1. the reaction H2* + Cl* → HCl* + H* on Al-terminated RuAl(100) precovered with 5.6 Cl per nm², 1.07 nm² cell: harmonic transition-state theory on r²SCAN+rVV10//rev-vdW-DF2 (remark: the same calculation in rev-vdW-DF2 missed its lab check on clean surfaces' barriers; an adsorbed state may be short-lived; the search may have missed a lower arrangement of the layer) log₁₀(k_−1/s⁻¹), reverse step, per site with θ = 1 for each reacting adsorbate, T = 300 °C 6.0
2. the reaction Ru(EtCp)* → Ru(cyclo[C(CHCH3)CHCHCHCH])* + H* on Ru(0001): harmonic transition-state theory on rev-vdW-DF2 (remark: this method missed its lab check on barriers; an adsorbate's ring lies on the surface, and has nearly left its metal) log₁₀(k_−1/s⁻¹), reverse step, per site with θ = 1 for each reacting adsorbate, T = 300 °C 5.7
3. reaction Ni(tmeda)Cl* + AlH(CH3)2Cl* → Ni(tmeda)(CH3)Cl* + AlH(CH3)Cl* on Al-terminated Ni2Al3(10-11), tmeda: tetramethylethylenediamine: harmonic transition-state theory on r²SCAN+rVV10//rev-vdW-DF2 (remark: the same calculation in rev-vdW-DF2 missed its lab check on barriers; a bond is so stretched that an adsorbate may be little more than its pieces; the barrier may be far too high, as the path may not begin at the reactant's lowest pose) log₁₀(k_−1/s⁻¹), reverse step, per site with θ = 1 for each reacting adsorbate, T = 300 °C -1.1
4. reaction [CH3][N]1[SiH]2[N]([CH3])[C]12[CH3]* → [CH3][N]1[Si]2[N]([CH3])[C]12[CH3]* + H* on Ni/Si-terminated NiSi(010) (axes b < a < c): harmonic transition-state theory on optB88-vdW//rev-vdW-DF2 (remark: the same calculation in rev-vdW-DF2 missed its lab check on barriers; it probably has a faster way to split) log₁₀(k_−1/s⁻¹), reverse step, per site with θ = 1 for each reacting adsorbate, T = 300 °C 7.8, log10 of the reactive sticking probability at 300 °C 0.0
5. reaction Ni(Cp)* → Ni(cyclo[CCHCHCHCH])* + H* on Al/Ni-terminated NiAl(110) precovered with 3.2 I per nm², slab cell with a surface area of 0.94 nm²: harmonic transition-state theory on r²SCAN+rVV10//rev-vdW-DF2 (remark: the same calculation in rev-vdW-DF2 missed its lab check on clean surfaces' barriers; an adsorbate's ring lies on the surface, and has nearly left its metal; the barrier may be too high, as the path starts above the reactants' lowest state) log₁₀(k_−1/s⁻¹), reverse step, per site with θ = 1 for each reacting adsorbate, T = 300 °C 3.8
6. reaction Mo(PhMe)2* → Mo(cyclo[C(CH2)CHCHCHCHCH])(PhMe)* + H* on Mo(110) precovered with 9.1 O per nm², slab cell with a surface area of 1.75 nm²: harmonic transition-state theory on r²SCAN+rVV10//rev-vdW-DF2 (remark: the same calculation in rev-vdW-DF2 missed its lab check on clean surfaces' barriers; the barrier may be too high, as the path starts above the reactants' lowest state; the layer rearranges into a higher form than its reference, and a lower one may exist) log₁₀(k_−1/s⁻¹), reverse step, per site with θ = 1 for each reacting adsorbate, T = 300 °C -12.1
7. the reaction O3* → O2* + O* on Rh(211) precovered with 1.7 hfac per nm², 1.78 nm² cell, hfac: hexafluoroacetylacetonate: harmonic transition-state theory on r²SCAN+rVV10//rev-vdW-DF2 (remark: the same calculation in rev-vdW-DF2 missed its lab check on clean surfaces' barriers; the layer has a lower arrangement that the search missed; the search may have missed a lower arrangement of the layer; the slab's lower magnetic state isn't used) log₁₀(k_−1/s⁻¹), reverse step, per site with θ = 1 for each reacting adsorbate, T = 300 °C -11.0, base-10 logarithm of the reaction probability per incident gas molecule at 300 °C, if not blocked by the layer 0.0
8. reaction Rh(Me-amd)(CO)* → Rh(Me-amd)* + CO* on Si-terminated MnP-type RhSi(011) (axes b < a < c) precovered with 15.2 Si per nm², 1.58 nm² cell, Me-amd: N,N'-dimethylacetamidinate: harmonic transition-state theory on r²SCAN+rVV10//rev-vdW-DF2 (remark: the same calculation in rev-vdW-DF2 missed its lab check on clean surfaces' barriers; the surface itself rearranges; the barrier may be far too high, as the path may not begin at the reactant's lowest pose) log₁₀(k_−1/s⁻¹), reverse step, per site with θ = 1 for each reacting adsorbate, T = 300 °C 9.3
9. reaction Hf(CH3O)(MeCp)2(NH)* → Hf(MeCp)2(NH)* + CH3O* on Hf/N-terminated HfN(100): harmonic transition-state theory on optB88-vdW//rev-vdW-DF2 (remark: the same calculation in rev-vdW-DF2 missed its lab check on barriers; an adsorbate's ring lies on the surface, and has nearly left its metal; the barrier may be too low, as DFT didn't follow the whole path) log₁₀(k_−1/s⁻¹), reverse step, per site with θ = 1 for each reacting adsorbate, T = 300 °C -2.8
10. reaction SiH3CH3* → SiH2CH3* + H* on Si-terminated IrSi(011) (axes b < a < c) precovered with 8.9 CH3 per nm², slab cell with a surface area of 1.57 nm²: harmonic transition-state theory on optB88-vdW//rev-vdW-DF2 (remark: the same calculation in rev-vdW-DF2 missed its lab check on clean surfaces' barriers; the layer has a lower arrangement that the search missed; counts from the reactant's rearranged layer; the top may be too high, as its layer is in a higher form than the reactant's) log₁₀(k_−1/s⁻¹), reverse step, per site with θ = 1 for each reacting adsorbate, T = 300 °C -10.5, base-10 logarithm of the reaction probability per incident gas molecule at 300 °C, if not blocked by the layer -20.8
11. formation of Ir(1,5-COD)* and cyclo[CCHCHCHCH]* from Ir(cyclo[CCHCHCHCH])(1,5-COD)* on Ir(100), cod: 1,5-cyclooctadiene: harmonic transition-state theory on optB88-vdW//rev-vdW-DF2 (remark: the same calculation in rev-vdW-DF2 missed its lab check on barriers; only an estimate, as no saddle converged) log₁₀(k_−1/s⁻¹), reverse step, per site with θ = 1 for each reacting adsorbate, T = 300 °C 11.6
12. Si3H8* dissociating into SiH3SiH2SiH2* and H* on Ru/Si-terminated RuSi (CsCl type) (110) precovered with 6.2 CO per square nanometre, slab cell with a surface area of 0.97 nm²: harmonic transition-state theory on rev-vdW-DF2 (remark: this method missed its lab check on clean surfaces' barriers) log₁₀(k_−1/s⁻¹), reverse step, per site with θ = 1 for each reacting adsorbate, T = 300 °C 4.4, base-10 logarithm of the reaction probability per incident gas molecule at 300 °C, if not blocked by the layer -0.2
13. SiH2Br* dissociation into SiHBr* + H* on ScSi(010) (Sc/Si termination, c < a < b setting): harmonic transition-state theory on r²SCAN+rVV10//rev-vdW-DF2 (remark: the same calculation in rev-vdW-DF2 missed its lab check on barriers; the saddle has no imaginary mode on a rigid slab; a lower minimum than the products' lies just after the saddle) log₁₀(k_−1/s⁻¹), reverse step, per site with θ = 1 for each reacting adsorbate, T = 300 °C 12.6
14. the reaction SiFCH3* → SiCH3* + F* on Si/Ti-terminated C54-TiSi2(131) (axes a < b < c): harmonic transition-state theory on RPBE//rev-vdW-DF2 (remark: no saddle, as the path falls straight to the products; a reactant or product has no intact minimum) log₁₀(k_−1/s⁻¹), reverse step, per site with θ = 1 for each reacting adsorbate, T = 300 °C 6.9
15. the reaction Si(CH3)3(OC(CF3)(CHC(CF3)(O)))* → Si(CH3)2(OC(CF3)(CHC(CF3)(O)))* + CH3* on Cu(111): harmonic transition-state theory on RPBE//rev-vdW-DF2 log₁₀(k_−1/s⁻¹), reverse step, per site with θ = 1 for each reacting adsorbate, T = 300 °C 2.1, log10 of the reactive sticking probability at 300 °C -39.9
16. reaction Cu(hfac)(cod)* + H* → Cu(cod)* + Hhfac* on Al/Cu-terminated η2-CuAl(001) (axes b < c < a), Hhfac: hexafluoroacetylacetone (enol), cod: 1,5-cyclooctadiene, hfac: hexafluoroacetylacetonate: harmonic transition-state theory on rev-vdW-DF2 (remark: this method missed its lab check on barriers; a lower path, on which other bonds change too, may exist; the path's real top is probably higher; probably too high; only an estimate, as no saddle converged) log₁₀(k_−1/s⁻¹), reverse step, per site with θ = 1 for each reacting adsorbate, T = 300 °C -0.3
17. the reaction cyclo[C(CCH3)CHCHCHCH]* → cyclo[C(CCH2)CHCHCHCH]* + H* on Co/Si-terminated CoSi2(110): harmonic transition-state theory on optB88-vdW//rev-vdW-DF2 (remark: the same calculation in rev-vdW-DF2 missed its lab check on barriers) log₁₀(k_−1/s⁻¹), reverse step, per site with θ = 1 for each reacting adsorbate, T = 300 °C 10.4
18. SiH4(ad) → SiH3(ad) + H(ad) on Co/Si-terminated CoSi(100) precovered with CO at 3.4 × 10¹⁴ cm⁻², slab cell with a surface area of 1.17 nm²: harmonic transition-state theory on r²SCAN+rVV10//rev-vdW-DF2 (remark: the same calculation in rev-vdW-DF2 missed its lab check on clean surfaces' barriers; the slab's lower magnetic state isn't used) log₁₀(k_−1/s⁻¹), reverse step, per site with θ = 1 for each reacting adsorbate, T = 300 °C 8.7, base-10 logarithm of the reaction probability per incident gas molecule at 300 °C, if not blocked by the layer 0.0
19. the reaction SiH4* → SiH3* + H* on Si-terminated tetragonal MoSi2(112) precovered with 4.8 Cl per nm², 1.24 nm² cell: harmonic transition-state theory on RPBE//rev-vdW-DF2 (remark: the surface itself rearranges; the layer rearranges into a higher form than its reference, and a lower one may exist; the saddle has no imaginary mode on a rigid slab) log₁₀(k_−1/s⁻¹), reverse step, per site with θ = 1 for each reacting adsorbate, T = 300 °C 6.4
20. the reaction SiH2Cl2* → SiHCl2* + H* on Ni-terminated δ-Ni2Si(100) (axes b < a < c) precovered with 5.7 CO per nm², 1.05 nm² cell: harmonic transition-state theory on rev-vdW-DF2 (remark: this method missed its lab check on clean surfaces' barriers; the layer rearranges into a higher form than its reference, and a lower one may exist) log₁₀(k_−1/s⁻¹), reverse step, per site with θ = 1 for each reacting adsorbate, T = 300 °C 12.5, base-10 logarithm of the reaction probability per incident gas molecule at 300 °C, if not blocked by the layer 0.0
21. the reaction SiH4* → SiH3* + H* on Si-terminated tetragonal WSi2(112) precovered with 7.2 Si per nm², 1.24 nm² cell: harmonic transition-state theory on optB88-vdW//rev-vdW-DF2 (remark: the same calculation in rev-vdW-DF2 missed its lab check on clean surfaces' barriers; the surface itself rearranges; an adsorbed state may be short-lived) log₁₀(k_−1/s⁻¹), reverse step, per site with θ = 1 for each reacting adsorbate, T = 300 °C -0.7
22. step SiH4* + F* → SiH3* + HF* on Si-terminated TaSi2(10-12) at a pre-existing F coverage of 15.7 per nm², slab cell with a surface area of 1.53 nm²: harmonic transition-state theory on r²SCAN+rVV10//rev-vdW-DF2 (remark: the same calculation in rev-vdW-DF2 missed its lab check on clean surfaces' barriers; the surface itself rearranges; the layer rearranges into a lower form than its reference; the layer has a lower arrangement that the search missed; the search may have missed a lower arrangement of the layer; may include a further rebuilding of the surface; a lower path, on which other bonds change too, may exist) log₁₀(k_−1/s⁻¹), reverse step, per site with θ = 1 for each reacting adsorbate, T = 300 °C -0.7
23. elementary step SiH3Cl* → SiH3* + Cl* on the Si termination of Mo3Si(110) at 5.9 nm⁻² I precoverage, slab cell with a surface area of 1.35 nm²: harmonic transition-state theory on rev-vdW-DF2 (remark: this method missed its lab check on clean surfaces' barriers; an adsorbed state may be short-lived) log₁₀(k_−1/s⁻¹), reverse step, per site with θ = 1 for each reacting adsorbate, T = 300 °C 10.4
24. reaction Co(CH3C(CH2)CH3)(tmeda)Cl* → Co(tmeda)Cl* + CH3C(CH2)CH3* on Al/Co-terminated CoAl(110), tmeda: tetramethylethylenediamine: harmonic transition-state theory on rev-vdW-DF2 (remark: this method missed its lab check on barriers) log₁₀(k_−1/s⁻¹), reverse step, per site with θ = 1 for each reacting adsorbate, T = 300 °C -1.0